formula  theory  remark  barrier to pass through the sheet from its deepest site [eV]
single Mo atom on free-standing monolayer 1H-WSe2 with a V_WSe3 vacancy complex (one W and three neighbouring Se, cut from the upper face)  r²SCAN+rVV10  not checked against measurements; leaving the opening costs more  1.30